LaRhIn2 (Cmcm, no. 63), substitutional Ru on the Rh site, 1 out of 8; PET-OMat-S (machine-learned potential); substitution energy 1.07 eV